Formula & Symmetry & Theory & Result \\
\hline
molybdenum dinitride & No. 187 & DFT (PBEsol) & static dielectric constant 15.2 \\
Ti$_4$PtLi & No. 123 & r²SCAN+SOC & volume 16.7 Å³/atom \\